We ran RPBE on Si at the (11-23)[1-100] symmetric tilt grain boundary in hcp Ru (one solute atom per 0.83 nm²) (remark: the same calculation in r2SCAN missed its lab check) and found that its segregation energy from a substitutional site in bulk Ru (negative if bound) (most stable site) is -0.97 eV.